DFT results

neutral Be atom interacting with a neutral W atom in vacuum, lowest electronic state found, relative to the separate atoms / scalar-relativistic CCSD(T) (remark: not checked against measurements) / interaction potential at an internuclear distance of 0.15 Å 8735.0 eV / interaction potential at an internuclear distance of 0.2 Å 4811.3 eV / interaction potential at an internuclear distance of 0.25 Å 2918.5 eV / interaction potential at an internuclear distance of 0.3 Å 1903.9 eV / interaction potential at an internuclear distance of 0.35 Å 1297.9 eV / interaction potential at an internuclear distance of 0.4 Å 907.5 eV
quartz (silica) (space group P3221), nearest-neighbor S_O–S_O pair, charge 0 / r²SCAN (remark: such values missed their lab check; the frozen core may make Si's shifts 10 to 20% too large) / Si 2p E_B(defective) − E_B(pristine) in the initial-state picture for an atom 2.1 Å from the defect centre 0.06 eV / Si 2p E_B(defective) − E_B(pristine) in the initial-state picture for an atom 2.3 Å from the defect centre 0.00 eV / Si 2p E_B(defective) − E_B(pristine) in the initial-state picture for an atom 2.6 Å from the defect centre 0.08 eV / Si 2p E_B(defective) − E_B(pristine) in the initial-state picture for an atom 3.7 Å from the defect centre 0.01 eV
dissociation of adsorbed CH2CH into adsorbed C2H2 and H on the Al/Sc-terminated Al3Sc(111) surface / r2SCAN+rVV10//rev-vdW-DF2 (remark: not checked against measurements) / energy change of the surface reaction, each species adsorbed on its own -0.30 eV
F⁻ + ZrF2(NH2) dissociation channel of isolated ZrF3(NH2)⁻ / ωB97M-V//ωB97X-D3(BJ) (remark: not checked against measurements) / dissociation energy at 0 K 3.56 eV
SnO2 (P42/mnm) with W on 6.25% of the Sn sites (1.7×10²¹ cm⁻³), periodic array of neutral dopants, at the undoped r2SCAN lattice, no spin-orbit coupling / TASK on r2SCAN geometries (remark: the same calculation in HSE06 missed its lab check; dopant states pin the Fermi level, so the carrier count is an estimate) / Drude effective mass in the c direction of the dopant-free host with the same number of electrons in rigid bands 0.299 m_0 / optical effective mass perpendicular to the c axis (undoped host, rigid bands, same electron concentration) 0.363 m_0
loss of one H atom from adsorbed CH3CH2CHC to the W(110) surface, leaving CH3CHCHC* and H* / harmonic transition-state theory on r2SCAN+rVV10//rev-vdW-DF2 (remark: the same calculation in rev-vdW-DF2 missed its lab check on barriers) / log10(k_1/s⁻¹), forward step, T = 200 °C 10.8 / log10(k_1/s⁻¹), forward step, T = 300 °C 11.2 / log10(k_1/s⁻¹), forward step, T = 400 °C 11.5 / log₁₀(k_−1/s⁻¹), reverse step, per site with θ = 1 for each reacting adsorbate, T = 300 °C 4.4
indium phosphide (space group F-43m), substitutional Be on the In site at the P-core 30° Shockley partial, Burgers vector 1/6⟨112⟩, line along ⟨110⟩, glide plane (111), core structure: glide set, with its core atoms paired along the line, one defect per 16.7 Å of line / HSE06 on r2SCAN geometries (remark: the same calculation in r2SCAN missed its lab check in Si; includes the potential of a charged line, which depends on the cell) / E_b to the dislocation (q = -1, E_b > 0 attractive) 0.30 eV
TiCpCl2 adsorbed on Si-terminated TiSi(210) (axes b < c < a) / rev-vdW-DF2 (remark: this method missed its lab check) / reaction energy to form it from solid titanium and gaseous CH4, HCl and H2 0.01 eV
dissociative (e,2e) reaction of gas-phase SnFI leading to neutral SnF and the I⁺ ion / CCSD(T)//ωB97X-D3(BJ) (remark: not checked against measurements) / thermochemical threshold at 0 K 13.00 eV
bcc W(110) / Pd3Si-terminated Fe2P-type Pd2Si(0001) junction, listed from the bottom up, matched at 21:4 surface cells, strained by up to 1.9%, each crystal's close-packed rows turned from the last one's by 14° / RPBE (remark: the same calculation in r2SCAN missed its lab check; an idealized interface) / adhesion work of Pd2Si atop W 3.02 J/m^2
the reaction cyclo[C(CH2CH3)(O)CCHCHCH]* + O* → cyclo[C(CH2CH3)(O)CCCHCH]* + OH* on Ru(10-15) / r2SCAN+rVV10//rev-vdW-DF2 (remark: the same calculation in rev-vdW-DF2 missed its lab check) / E_a relative to separately adsorbed reactants 1.60 eV
gas-phase dissociative ionization e⁻ + MoCp(allyl)(CO) → Mo(allyl)(CO)⁺ + Cp + 2 e⁻ / ωB97M-V//ωB97X-D3(BJ) (remark: not checked against measurements; a ground state's spin is unsure) / thermochemical threshold at 0 K 10.90 eV